formula; space group; case; functional; result
MnAl; Pm3̄m, cubic; Al-site Pt, on 1 of 16 sublattice sites; HISS; "density of states within about 0.4 eV of the Fermi level 0.265 states/eV per atom; spin polarisation near the Fermi level -42.92 %; net spin moment of the cell 60.78 μB; largest spin moment on one atom 4.023 μB"
VMoSn₃Te₁₀; Cm, monoclinic; -; MACE-MPA-0 (machine-learned potential); "shear modulus (Hill average) 10.08 GPa; Young's modulus (Hill average) 27.28 GPa; highest zone-centre vibration of the computed cell 163.9 cm⁻¹; Poisson's ratio (Hill average) 0.353; longitudinal speed of sound in a polycrystal 2.602 km/s; transverse speed of sound in a polycrystal 1.240 km/s"